At the r²SCAN level, Rb2AgInCl6 (space group Fm-3m) (on the lattice of Rb2AgGaCl6) shows a static k value of 8.8.
At the HSE level, hexagonal Ti₄AuSiN₂ (space group No. 187) shows a softest optical mode frequency at q = 0 (negative if unstable) of 83.51 cm^-1.